restructured model of amorphous Si$_3$N$_4$ containing NH$_2$ and NH, one impact of a neutral 50 eV Ar atom, tilted 75° from normal incidence, impact parameter 0.93 Å relative to H 0.8 Å under the top and 1.55 Å relative to N 1.4 Å under the top, 0 K by r2SCAN molecular dynamics (remark: not checked against measurements; one trajectory, not a mean; a learned potential made the glass) => number of substrate bonds left broken 0.00
clean (100) surface of TiN, one impact of a neutral 15 eV Ar atom, incident along the normal, aimed at a point 0.1 Å from the highest Ti atom, on a line that passes 0.10 Å from Ti 0.2 Å below the top and 0.10 Å from N 2.2 Å below the top, slab at 0 K by r2SCAN molecular dynamics (remark: not checked against measurements; one trajectory, not a mean) => number of substrate bonds left broken 0.00